Calculated properties

With GGA-PBE, we obtain for NbTaSe8 (P422, No. 89) (biaxially strained by -2.25% in the (001) plane, cell otherwise fixed) an average nearest-neighbor distance of 2.560 angstrom, a shortest Ta nearest-neighbour distance of 2.676 angstrom and a maximum first-shell bond length around tantalum of 2.676 angstrom.

With GGA-PBEsol, we obtain for BiSb (bismuth antimonide) (P2/m, No. 10) (under +3% shear between [001] and [010]) an average nearest-neighbor distance of 2.969 angstrom, a shortest Sb nearest-neighbour distance of 2.913 angstrom and a maximum first-shell bond length around antimony of 3.505 angstrom.

With r²SCAN, we obtain for InF3 (Pm-3m) (-3.6% biaxial strain in the (001) plane, other dimensions held) an average nearest-neighbor distance of 2.016 angstrom, a shortest In nearest-neighbour distance of 1.998 angstrom and a maximum first-shell bond length around indium of 2.072 angstrom.

With GGA-PBEsol, we obtain for LuRh2Mn (Fm-3m, No. 225) (in the unit cell of MnRh2Ti) an average nearest-neighbor distance of 2.625 angstrom and an average distance from the Lu site to its 8 nearest neighbors of 2.625 angstrom.

With GGA-PBE, we obtain for SnZrMg4Si2N8 (P1, No. 1) (in the unit cell of Mg4SnGeSi2N8) an average nearest-neighbor distance of 1.890 angstrom and an average distance from the Zr site to its 4 nearest neighbors of 2.052 angstrom.

With r²SCAN, we obtain for Ge3Si5 (Cm, No. 8) (biaxially strained by +3% in the (100) plane, cell otherwise fixed) an average nearest-neighbor distance of 2.405 angstrom, a shortest Si nearest-neighbour distance of 2.375 angstrom and a maximum first-shell bond length around silicon of 2.507 angstrom.

With r²SCAN, we obtain for spinel Y2CdSe4 (under +1.5% shear between [110] and [001]) an average nearest-neighbor distance of 2.725 angstrom, a shortest Se nearest-neighbour distance of 2.668 angstrom and a maximum first-shell bond length around selenium of 2.861 angstrom.

With r²SCAN, we obtain for 4H-GeC (P63mc) (+2% biaxial strain in the (0001) plane, other dimensions held) an average nearest-neighbor distance of 1.993 angstrom, a shortest C nearest-neighbour distance of 1.987 angstrom and a maximum first-shell bond length around carbon of 2.010 angstrom.

With GGA-PBE, we obtain for a two-dimensional (2D) nanosheet of TiTe2 (titanium ditelluride) (in the unit cell of MoTe2) an average nearest-neighbor distance of 2.743 angstrom, a thickness d from the bottommost to the topmost atom of 3.668 angstrom and an average distance from the Ti site to its 8 nearest neighbors of 2.932 angstrom.

With GGA-PBEsol, we obtain for Ti2CN (Pmmn) (+1.6% uniaxial strain along [100], other dimensions held) an average nearest-neighbor distance of 2.121 angstrom, a shortest N nearest-neighbour distance of 2.123 angstrom and a maximum first-shell bond length around nitrogen of 2.158 angstrom.

With GGA-PBEsol, we obtain for Au4Ni (Im-3m, No. 229) (in the unit cell of NiHg4) an average nearest-neighbor distance of 2.612 angstrom and an average distance from the Au site to its 2 nearest neighbors of 2.612 angstrom.

With GGA-PBEsol, we obtain for BiTl2SbS4 (C2/m, No. 12) (under +4.5% shear between [100] and [010]) an average nearest-neighbor distance of 2.824 angstrom, a shortest S nearest-neighbour distance of 2.745 angstrom and a maximum first-shell bond length around sulfur of 3.225 angstrom.

With GGA-PBEsol, we obtain for TiZrSn2O6 (Pmm2, No. 25) (in the unit cell of Pb2ZrTiO6) an average nearest-neighbor distance of 2.004 angstrom and an average distance from the Sn site to its 8 nearest neighbors of 2.649 angstrom.

Calculations on a two-dimensional (2D) nanosheet of MoS2 (molybdenum disulfide) (uniaxially strained in-plane by -0.8%, normal to a shortest lattice vector) with GGA-PBE yield an average nearest-neighbor distance of 2.406 angstrom, a thickness d from the bottommost to the topmost atom of 3.134 angstrom, a shortest Mo nearest-neighbour distance of 2.406 angstrom, a maximum first-shell bond length around molybdenum of 2.413 angstrom and an in-plane transverse strain of 0.200 %.

Calculations on Ti2BiLiO6 (P4/mmm, No. 123) (in the unit cell of LiBiSn2O6) with GGA-PBE yield an average nearest-neighbor distance of 2.186 angstrom and an average distance from the Ti site to its 6 nearest neighbors of 2.040 angstrom.

Calculations on Sn2TiZrBa4O12 (I4/mmm, No. 139) (biaxially strained by +2% in the (100) plane, cell otherwise fixed) with GGA-PBEsol yield an average nearest-neighbor distance of 2.226 angstrom, a shortest Ti nearest-neighbour distance of 2.017 angstrom and a maximum first-shell bond length around titanium of 2.022 angstrom.